Computed values

1. Si(111), with one H on each top Si atom, etch step (*Si)SiH2Cl → *SiH + SiHCl(g) (SiHCl leaving), 1.15 nm² cell: r2SCAN+rVV10 (remark: this method missed its lab check on barriers; the products lie above the transition state; the saddle covers only part of the step) E<sub>act</sub> 1.79 eV, largest cumulative energy rise from any state to a later one on the reaction and desorption pathway 2.54 eV
2. amorphous SiO2 with 4.1 OH per nm², etch step (*O)3Si(OH) + SF4(g) → (*O)3SiF + SF3(OH)(g) (SF4 replacing OH), at a site where one Si atom starts bonded to O at 1.59, O at 1.61, O at 1.64, O at 1.65 Å, 1.45 nm² cell: ωB97M-V//r2SCAN+rVV10 (remark: r2SCAN+rVV10 missed its lab check on barriers; one patch of a glass that a learned potential made; one site of one small amorphous model; the surface is metastable, as it has a lower form) energy barrier from the adsorbed state 1.18 eV, transition-state energy relative to the separated reactants 0.71 eV, activation energy of the reverse reaction, measured from the adsorbed products 1.31 eV
3. Si<sub>0.5</sub>Ge<sub>0.5</sub>(100)-(2×1) with one F per dimer atom, etch step F2(g) → F (on a further Ge) + F (on its neighbour Ge and a further Ge), with the surface's Ge-Ge parted (the first reaction of F2 near the Si-Ge back bond of (*Ge)(*Si)SiF2; once the site has reacted with 1 F2), Si site with initial bonds d(Si–F) = 1.59 and 1.59 Å, d(Si–Si) = 2.34 Å, d(Si–Ge) = 2.38 Å, A<sub>cell</sub> = 1.22 nm²: rev-vdW-DF2//r2SCAN+rVV10 (remark: r2SCAN+rVV10 missed its lab check on barriers; another bond may react more easily; one random arrangement of the alloy; the saddle may be that of another motion) energy barrier from the adsorbed state 0.05 eV, transition-state energy relative to the separated reactants -0.09 eV, reverse barrier 4.44 eV, largest cumulative energy rise between any state and a later one on the reaction pathway 0.05 eV